Computed values

We ran TASK on V_N + O near the SiO₂/GaN(11̄00) interface (distance from interface 1 into the GaN: 0.5 Å) (remark: one site in one model; a metastable level in HSE06; the same calculation in HSE06 missed its lab check) and found that its Fermi level position above the GaN VBM where the stable charge state changes between +1 and 0 is 2.81 eV and its Fermi level position above the GaN VBM where the stable charge state changes between 0 and -1 is 2.23 eV.

When near-interface N vacancy in Si₃N₄/GaN(11̄00) (1.6 Å from the interface 2 plane, in GaN, coordinated to 4 Ga) is calculated with r²SCAN (remark: one site in one model; one charge is only metastable; the same calculation in HSE06 missed its lab check), the Fermi level position above the GaN VBM where the stable charge state changes between -1 and -2 is 3.45 eV.

We ran r²SCAN on C on N's site near the interface of Al2O3 on GaN(0001) (1.5 Å into the GaN from interface 1, the Ga face, (0001), of GaN against Al2O3) (remark: one site in one model; one charge is only metastable; includes a wider rearrangement of the stack; its depth differs with its charge; the same calculation in HSE06 missed its lab check) and found that its Fermi level position above the GaN VBM where the stable charge state changes between +4 and +3 is -0.47 eV.